Computed values

According to r2SCAN+rVV10, Ag8Cl48CuRb15Tb8 in R3m (remark: 4f levels left out) has a theoretical band gap of 3.35 eV.
According to a learned potential, LaZr2N3 in P-3m1 has a height above the crystal of the lowest other structure that a search finds, as a learned potential, and not DFT, relaxes both of 18 meV per atom.
According to RPBE, Be17Mg2 (10-11) in R-3m has an adsorption energy of H by RPBE of -0.57 eV.
At the r2SCAN+rVV10 level, AgAs2LiSr4Te2 in Pmmn shows a volume of 29.0 Å³ per atom.
At the RPBE level, the (110) surface of Mn7Ni17Sn8 in Fm-3m shows an adsorption energy of C by RPBE of 1.94 eV, an adsorption energy of O by RPBE of -0.01 eV and an adsorption energy of C less that of O by RPBE of 1.95 eV.
At the r2SCAN level, Hf2Ta4Rh7GeSb5Te in P1 shows a volume of 20.3 Å³ per atom.
According to r2SCAN+rVV10, Ir2SbP3 in P21 has an energy of formation of -0.64 eV per atom.
At the r2SCAN level, Cu31S16 in P1 shows a net moment of 0.00 μB per atom.
According to r2SCAN+U+rVV10, Cu2O12Ti5 (100) in P2/c has a surface energy of 0.67 J/m².
According to HSE06, Ba7SrTi8O24 in I4mm has a theoretical band gap of 3.32 eV.
At the r2SCAN level, orthorhombic MnNiSi (013) shows a work function of 4.59 eV.
According to the study of adsorption in HSE06+D4 (starting from r2SCAN's structures), N16WZr15 (10-10) in P-3m1 (remark: on one of two sides that nearly tie) has an adsorption energy of H by HSE06+D4 of -1.09 eV and an adsorption energy of H less that of N by HSE06+D4 of 0.40 eV.